First-principles data

Calculations on cubic MnRhNiGa (No. 216) with PBEsol+SOC yield a DOS within ~0.2 eV of EF of 0.636 states/eV per atom, a max. atomic spin moment ms of 3.477 Bohr magnetons and a maximum on-site orbital magnetic moment (absolute value) of 0.031 Bohr magnetons. With r2SCAN-L, we obtain for the Ge_Ti defect in cubic dititanium carbide (site fraction 1/32) (remark: doubtful: it includes the strain energy of another functional's geometry) a substitution energy of 2.9 eV. Calculations on the neutral Va_In defect (12-fold site) in monoclinic Ag4CuIn (No. 8) (36 atoms/cell) with DFT-r2SCAN yield an average outward movement of the atoms coordinating the defect site of -0.062 Å and a largest displacement magnitude among host-lattice atoms of 0.145 Å. Calculations on monoclinic Nb14AlB13 (No. 5) with DFT-r2SCAN yield a cell parameter a of 11.87 Å, a length of lattice vector b of 8.819 Å and a lattice constant c of 7.390 Å. Calculations on tetragonal Mg7Sn(1 0 0) (No. 139) (4.5 Å thick film) with MACE-MPA-0 (machine-learned potential) yield a surface energy per unit area of 0.6 J/m². Calculations on the Bi_Se defect in tetragonal Zn3Se2Te (No. 119) (site fraction 1/10) with PBE0 (remark: doubtful) yield a calculated largest energy gap near the Fermi level of 0.989 eV. Calculations on the H_O defect (site 1 of 2) in monoclinic BaSr5O6 (No. 12) (site fraction 1/18) with DFT-r2SCAN yield a cell parameter a of 6.416 Å, a length of lattice vector b of 11.12 Å, a lattice constant c of 6.408 Å, an average nearest-neighbor distance at the 6-coordinate dopant site of 2.721 Å and a relative change in volume per atom of 0.256 %. With PET-OMat-S (machine-learned potential), we obtain for cubic TiRhCoSn(1 1 0) (No. 216) (6.5 Å thick film) (remark: not the ground state) a surface energy per unit area of 1.4 J/m². Calculations on Cd substituting for In in La6In2C (Fm-3m) (1 in 8) with r2SCAN+rVV10 yield a DOS within ~0.4 eV of EF of 0.944 states/eV per atom. With DFT-r2SCAN, we obtain for the (11-20) surface of CoNi5 (P-6m2) (6.1 Å film) a surface energy per unit area of 2.5 J/m². With DFT-r2SCAN, we obtain for orthorhombic Hf2WPt (No. 65) a bulk elastic modulus of 190 GPa. Calculations on rhombohedral CaMgSn2O6 (No. 146) with DFT-r2SCAN (remark: doubtful) yield a hole conductivity effective mass (directional harmonic mean) of 3.184 m₀. Calculations on trigonal Ba3Se2Po (No. 164) with DD-RSH-CAM yield a calculated largest energy gap near the Fermi level of 2.609 eV and a calculated energy separation between the highest filled and lowest empty states of 2.609 eV. Calculations on orthorhombic LaYIrGa(0 1 0) (No. 38) (4.2 Å thick film) with BLYP yield an electron work function of 1.3 eV. Calculations on the neutral Va_In defect (next to 2 Hg and 4 Te) in monoclinic In4HgTe3 (No. 13) (32 atoms/cell) with DFT (LDA) yield a DOS within ~0.4 eV of EF of 0.380 states/eV per atom. With PBEsol+DMFT, we obtain for cubic ZrMnRh2 (No. 225) a maximum long-time d-shell magnetic moment in the paramagnetic phase of 4.024 Bohr magnetons and a highest instantaneous on-site magnetic moment of the d electrons of 4.113 Bohr magnetons. Calculations on a neutral Zr interstitial in LaZrGe (P4/nmm) (24-atom cell, from the pure elements) with DFT-HSE06 (remark: doubtful: it includes the strain energy of another functional's geometry) yield a formation energy E_f of 2.6 eV. Calculations on WMoS3Se (P2/m) with LAK yield a hole conductivity effective mass (directional harmonic mean) of 0.807 m₀. Calculations on tetragonal Ni7As2Te(1 0 0) (No. 139) (5.7 Å thick film) with DFT-HSE06 yield a calculated band gap of 0.0 eV. With WC, we obtain for tetragonal Ba2CrO3F(1 0 0) (No. 129) (9.8 Å thick film) (remark: doubtful: it includes the strain energy of another functional's geometry) a surface energy per unit area of 1.0 J/m². Calculations on orthorhombic Ag12In3Sn (No. 69) with DFT-r2SCAN yield a DOS within ~0.4 eV of EF of 0.297 states/eV per atom. With DFT-HSE06, we obtain for the Hf_Ti defect in tetragonal TiNb2Pt (No. 131) (site fraction 1/8) a DOS within ~0.4 eV of EF of 0.547 states/eV per atom. Calculations on monoclinic Ag5InSn (No. 15) with DFT-HSE06 yield a DOS within ~0.4 eV of EF of 0.227 states/eV per atom. With DFT-PBEsol, we obtain for CaPt3Si (I4mm) a calculated band gap of 0.0 eV.